DFT results

1. orthorhombic Zr3MoPt2Si3 (Amm2, No. 38): DFT (r2SCAN) electronic density of states near the Fermi level (within about 0.2 eV) 0.231 states/eV per atom
2. LaPtGe (I41md): DFT (PBEsol) electronic density of states near the Fermi level (within about 0.2 eV) 0.633 states/eV per atom, directionally averaged bare plasma frequency 2.918 eV, in-plane Drude plasma frequency 3.098 eV, ħω_p,c 2.519 eV, direction-averaged ρλ 22.48 10⁻¹⁶ Ω m², ab-plane ρ × λ 20.07 10⁻¹⁶ Ω m²
3. orthorhombic TaGe (Pnma, No. 62): DFT (PBEsol) electronic density of states near the Fermi level (within about 0.2 eV) 0.707 states/eV per atom
4. Au2HgGeTe4 (I-42m): DFT (PBEsol) electronic density of states near the Fermi level (within about 0.2 eV) 0.170 states/eV per atom
5. tetragonal WMoPt2 (P4/mmm, No. 123), on the lattice of WMoRh2: DFT (PBEsol) electronic density of states near the Fermi level (within about 0.2 eV) 0.969 states/eV per atom, average band velocity magnitude at EF 3.743 10⁵ m/s, directionally averaged bare plasma frequency 6.395 eV, in-plane Drude plasma frequency 6.705 eV, ħω_p,c 5.724 eV, direction-averaged ρλ 6.943 10⁻¹⁶ Ω m²
6. CaCuO2 (P4/mmm): WC electronic density of states near the Fermi level (within about 0.2 eV) 0.177 states/eV per atom, average band velocity magnitude at EF 6.669 10⁵ m/s
7. tetragonal WP (I4_1md, No. 109): vdW-DF-cx electronic density of states near the Fermi level (within about 0.2 eV) 0.540 states/eV per atom, average band velocity magnitude at EF 4.725 10⁵ m/s
8. orthorhombic Sn5Ge2Si3 (Imm2, No. 44), -2.4% biaxial strain in the (100) plane: DFT-LDA electronic density of states near the Fermi level (within about 0.2 eV) 0.135 states/eV per atom, E(ε) − E(0) 8.660 meV/atom, half-trace of the in-plane stress tensor (compression negative) -2.114 GPa
9. orthorhombic Pd5Ag3 (Cmmm, No. 65): PBEsol+SOC electronic density of states near the Fermi level (within about 0.2 eV) 0.870 states/eV per atom
10. tetragonal Ru4GeSi (P4/mmm, No. 123): DFT-LDA electronic density of states near the Fermi level (within about 0.2 eV) 1.310 states/eV per atom
11. tetragonal TaMo5Rh2 (P-4m2, No. 115), on the lattice of TaV5Rh2: OFR2 electronic density of states near the Fermi level (within about 0.2 eV) 1.079 states/eV per atom
12. Rh2ZnSi (P4/mmm), on the lattice of Rh2ZnAl: AM05 electronic density of states near the Fermi level (within about 0.2 eV) 0.350 states/eV per atom, average band velocity magnitude at EF 4.780 10⁵ m/s